Task: estimate the HSE06 + SOC result for holes in the valence band of ordered Hg₀.₅Zn₀.₅Se [No. 8].
Answer: max. power factor/τ (T = 300 K) 6.5 ×10¹⁰ W/(m K² s), max. power factor/τ (T = 600 K) 22 ×10¹⁰ W/(m K² s) and max. power factor/τ (T = 900 K) 41 ×10¹⁰ W/(m K² s)

Q: What does r2SCAN and r2SCAN+rVV10 give for CdS [No. 160] (remark: signs depend on the cell's orientation)?
A: The r33 (electronic contribution) is -1.98 pm/V, the r13 (electronic contribution) is 1.04 pm/V, the r51 (electronic contribution) is 1.04 pm/V and the r22 (electronic contribution) is 0.84 pm/V.

Task: estimate the r2SCAN result for BeHgS₂ [No. 33].
Answer: mean phonon frequency ⟨ω⟩ for Hg atoms 62 cm-1, mean phonon frequency ⟨ω⟩ for Be atoms 467 cm-1 and mean phonon frequency ⟨ω⟩ for S atoms 265 cm-1

Task: estimate the r2SCAN result for VCu₂KS₄ [No. 40] (remark: signs depend on the cell's orientation).
Answer: optical-phonon contribution to the Pockels tensor element r23 -0.19 pm/V, optical-phonon contribution to the Pockels tensor element r33 0.61 pm/V, optical-phonon contribution to the Pockels tensor element r42 0.05 pm/V, optical-phonon contribution to the Pockels tensor element r51 -0.76 pm/V and optical-phonon contribution to the Pockels tensor element r13 0.98 pm/V